We ran hybrid DFT (HSE06) on a Si atom (bonded to 3 O at 1.60 to 1.97 Å and 1 Si at 2.39 Å; 0.9 Å from the defect's centre; 2.0 Å into the amorphous SiO2 from the interface at the N face (000-1) of GaN) at an O vacancy (charge 0; 2.7 Å into the amorphous SiO2 from the interface at the N face (000-1) of GaN) in a stack of slab of GaN with SiO₂-covered polar faces (remark: one small model of the interface) and found that its silicon partial atomic charge (IAO scheme, ground state) is 1.34 e.